Calculated properties

c-elemental silicon, In_Si-V_Si pair, charge 0, spin 1/2, about C2h symmetry, nucleus: Si with 3 Si at 2.35 to 2.38 Å and 1 In at 2.86 Å, with the most spin, mean of 2 alike by r2SCAN on HSE06 geometries (remark: sensitive to the k-mesh; the isotropic part lacks core polarization) → A_iso(²⁹Si) -186 MHz, anisotropic part b of the silicon-29 hyperfine interaction (where A∥ = a + 2b) -21.3 MHz